ordered PbS0.5Te0.5 (No. 31) by hybrid DFT (HSE06) → calculated lowest direct bandgap 0.984 eV
Al3BGaP5 (No. 160), using the GaAl3BAs5 cell parameters by DFT (r2SCAN) → calculated lowest direct bandgap 0.922 eV